Calculated properties

compound  symmetry  system  theory  remark  result
gaseous Si(SiH3)2  -  name: bis(silyl)silicon  binary-encounter-Bethe (BEB) theory on G0W0 levels//ωB97X-D3(BJ)  not checked against measurements  total EI cross section (70 eV) 13.7 Å²; total EI cross section (100 eV) 12.4 Å²; total EI cross section (200 eV) 8.91 Å²; total EI cross section (500 eV) 4.83 Å²; total EI cross section (1000 eV) 2.83 Å²
gas-phase dissociation CoH(iPr-amd)⁻ → CoH⁻ + iPr-amd  -  iPr-amd: N,N'-diisopropylacetamidinato  ωB97M-V//ωB97X-D3(BJ)  not checked against measurements; a ground state's spin is unsure  D(0 K) 3.68 eV
alpha-alumina  R-3c  pair made of hydrogen in an interstitial position and a zinc substitutional on aluminum, spin-polarized, total moment 1 μB at charge state -1 and 0 μB at charge state -2  HSE06  one charge is never the lowest (negative U); the pair isn't bound at some charges  ΔQ (-1/-2) 2.60 amu^½ Å; ΔR_max between charge states -1 and -2 0.27 Å
clean (110) surface of In0.5Ga0.5As  -  O atom (bonded to Ru, and to As and In of the surface) of intact adsorbed RuO4, adsorbed at a surface density of 0.69 × 10¹⁴ per cm²  HSE06 ΔSCF on r2SCAN+rVV10 geometries  its lab check passed, but had no case like this; the alloy is an ordered stand-in; a bond of the surface opens; less sure, as electrons probably drifted into a level that the hole pulls down  BE(O 1s) relative to E_vac of the surface prior to adsorption (single-line experimental calibration) 536.03 eV
chromium adatom on silver (100)  -  -  transition-state theory on PBEsol with r2SCAN+rVV10's prefactor  the same calculation in r2SCAN+rVV10 missed its lab check on barriers  hopping rate per path in the easiest direction at 25 °C 2300 s⁻¹; hopping rate per path in the easiest direction at 100 °C 160000 s⁻¹; hopping rate per path in the easiest direction at 250 °C 2.1e+07 s⁻¹; hopping rate per path in the easiest direction at 400 °C 3e+08 s⁻¹
adsorbate-free Cu(100)  -  surface Cu atom (bonded to H and 8 Cu, and to Si of the adsorbate; 0.1 Å above the adsorbate-free surface's top heavy atom) beside reacted SiH2I2 (split into SiH2 (on Cu) and 2 × I (on Cu)), adsorbed at a surface density of 0.99 × 10¹⁴ per cm²  r2SCAN+rVV10  other products may be lower  r(Cu-H) 1.64 Å; minimum Cu–Cu bond length 2.47 Å; d_max(Cu–Cu) 2.65 Å; interatomic distance of the Cu-Si bond (substrate to adsorbate) 2.32 Å
Al (aluminum)  Fm-3m  Ru_Al-O_i pair, supercell size: 108 sites  PBEsol on rescaled r2SCAN geometries  not checked against measurements; may not be converged with the k-mesh  Eb of the most stable configuration found (Eb > 0 for attraction) 0.043 eV
cubic yttrium oxide  -  pair made of an oxygen monovacancy and a silicon substitutional on yttrium, charge +1, C1 symmetry, local vibrational mode: the 3rd highest of 3, mainly a stretch of O-Si  r2SCAN  may lie within the host's longitudinal optical band  fractional contribution to the kinetic energy of the mode from one oxygen atom located 1.74 Å from the defect silicon 0.22; fractional contribution of a nearby oxygen atom to the kinetic energy of the mode (greater of 2 such contributions) 0.19; mode kinetic energy fraction on the defect Si 0.14; fraction of the mode's kinetic energy on a nearby O atom (smaller contribution of 2 such atoms) 0.08; fractional contribution to the kinetic energy of the mode from one oxygen atom located 1.73 Å from the defect silicon 0.06